crystal & system & functional & remark & result \\
\hline
interstitially dissolved carbon at the asymmetric 70° boundary between (10 -6 -4 1) and (8 -6 -2 -9) facing planes in hcp ruthenium & MLIP stability rank 1/94 (rank 1 most stable), solute coverage 0.99 atoms/nm² & PBEsol + Landauer transport & the same calculation in r2SCAN missed its lab check on pure metals' clean boundaries & excess specific resistance relative to the clean boundary -0.025 fΩ m²; areal resistance 0.738 fΩ m²; mean electron reflection probability for incidence from the (10 -6 -4 1) grain 50.7 %; mean electron reflection probability for incidence from the (8 -6 -2 -9) grain 56.7 %; Landauer conductance per unit area 0.7274 ×10¹⁵ S/m² \\
C solute at the Σ9 (221)[1-10] STGB in fcc Rh & interstitial dopant, areal concentration 4.62×10¹⁸ m⁻² & r2SCAN + Landauer transport & this method missed its lab check on pure metals' clean boundaries; may not be converged & excess specific resistance relative to the clean boundary 0.126 fΩ m²; areal resistance 0.531 fΩ m²; average reflection probability R 54.5 %; Landauer conductance per unit area 1.027 ×10¹⁵ S/m² \\
Ag-decorated Σ3(112)/[1-10] STGB in fcc-Cu & Cu-site substitution, solute areal density 3.19 nm⁻² & LAK + Landauer transport & the same calculation in r2SCAN missed its lab check on pure metals' clean boundaries; may not be converged & excess specific resistance relative to the clean boundary 0.043 fΩ m²; areal resistance 0.152 fΩ m²; average reflection probability R 14.6 %; Landauer conductance per unit area 0.9611 ×10¹⁵ S/m² \\
O_i at an asymmetric Σ27 GB in bcc W ((1 -4 1)/(-11 -4 5), 35.4°) & MLIP stability rank 46/88 (rank 1 most stable), solute coverage 0.78 atoms/nm² & r2SCAN + Landauer transport & this method missed its lab check on pure metals' clean boundaries; it moved off that site as it relaxed & excess specific resistance relative to the clean boundary 0.078 fΩ m²; areal resistance 1.53 fΩ m²; mean electron reflection probability for incidence from the (1 -4 1) grain 57.2 %; mean electron reflection probability for incidence from the (-11 -4 5) grain 56.2 %; Landauer conductance per unit area 0.3706 ×10¹⁵ S/m² \\
fcc Ir Σ5 (210)[001] symmetric tilt grain boundary with Al segregant & Ir-site substitution, solute areal density 3.03 nm⁻² & r2SCAN + Landauer transport & this method missed its lab check on pure metals' clean boundaries; may not be converged & excess specific resistance relative to the clean boundary 0.332 fΩ m²; areal resistance 0.788 fΩ m²; average reflection probability R 61.7 %; Landauer conductance per unit area 0.7836 ×10¹⁵ S/m² \\
substitutional Cl on the Ni site at the Σ5(310)[001] symmetric tilt grain boundary of CsCl-type NiAl & solute coverage 3.86 atoms/nm² & LAK + Landauer transport & the same calculation in r2SCAN missed its lab check on pure metals' clean boundaries; the solute changed the boundary's structure & excess specific resistance relative to the clean boundary 0.541 fΩ m²; areal resistance 1.14 fΩ m²; average reflection probability R 53.1 %; Landauer conductance per unit area 0.4677 ×10¹⁵ S/m² \\
interstitial C at the asymmetric 52.2° grain boundary (3 -4 0)/(2 -11 10) (Σ75) in bcc Mo & site ranked 11 of 140 from the most stable by a learned potential, 0.67 solute atoms per nm² & r2SCAN + Landauer transport & this method missed its lab check on pure metals' clean boundaries & excess specific resistance relative to the clean boundary 0.040 fΩ m²; areal resistance 0.985 fΩ m²; mean electron reflection probability for incidence from the (3 -4 0) grain 54.1 %; mean electron reflection probability for incidence from the (2 -11 10) grain 53.3 %; Landauer conductance per unit area 0.5453 ×10¹⁵ S/m² \\
substitutional Al on the Ru site at the Σ5(210)[001] symmetric tilt grain boundary of CsCl-type RuAl & solute coverage 2.51 atoms/nm² & LAK + Landauer transport & the same calculation in r2SCAN missed its lab check on pure metals' clean boundaries; may not be converged & excess specific resistance relative to the clean boundary 0.72 fΩ m²; areal resistance 2.67 fΩ m²; average reflection probability R 78.0 %; Landauer conductance per unit area 0.2924 ×10¹⁵ S/m² \\
Ti substituting for Al at the (211) twin boundary in θ-CuAl2 & 1.36 solute atoms per nm² & PBEsol + Landauer transport & the same calculation in r2SCAN missed its lab check on pure metals' clean boundaries; may include another fault beside the boundary; may not be converged & excess specific resistance relative to the clean boundary 0.125 fΩ m²; areal resistance 0.991 fΩ m²; average reflection probability R 49.5 %; Landauer conductance per unit area 0.4990 ×10¹⁵ S/m² \\
C substituting for Si at the Σ5 (310)[001] symmetric tilt grain boundary in fluorite CoSi2 & solute coverage 1.12 atoms/nm² & PBEsol + Landauer transport & the same calculation in r2SCAN missed its lab check on pure metals' clean boundaries; a lower structure may exist; may not be converged & excess specific resistance relative to the clean boundary 0.39 fΩ m²; areal resistance 2.62 fΩ m²; average reflection probability R 67.9 %; Landauer conductance per unit area 0.2593 ×10¹⁵ S/m² \\
C54 TiSi2 (011) twin boundary with Ag substituting for Si & solute coverage 0.88 nm⁻², axes a < b < c & PBEsol + Landauer transport & the same calculation in r2SCAN missed its lab check on pure metals' clean boundaries; may not be converged & excess specific resistance relative to the clean boundary 0.323 fΩ m²; areal resistance 1.11 fΩ m²; average reflection probability R 40.4 %; Landauer conductance per unit area 0.3647 ×10¹⁵ S/m² \\